TaWSi₄ (Cmmm) / r²SCAN, for the best-conducting or the mean polarisation / energy of the lowest plasmon for the best-conducting or the mean polarisation 21.58 eV